Crystal; Space group; System; Method; Result
TiAu5As; P4/mmm; -; PBEsol; "mean density of states in a window of roughly ±0.2 eV centred on EF 0.650 states/eV per atom; spin polarization near EF 0.15 %; highest spin moment of any atom 0.329 μ_B"
monoclinic Ca6SSe3Te2; C2/m, monoclinic; -; PBE0; calculated minimum direct band gap 3.407 eV
triclinic Hf2Pt2S6TeSe; P1, triclinic; lattice fixed to that of Ti2Pt2S6TeSe; r2SCAN; calculated band gap 0.31 eV
tetragonal Ta4VWMn2; P4/mmm, tetragonal; (001)-plane biaxial strain: +3%, cell clamped out of plane; r2SCAN; "average nearest-neighbour interatomic distance 2.744 angstrom; min. Mn–1NN distance 2.724 angstrom; maximum first-shell bond length around manganese 2.732 angstrom"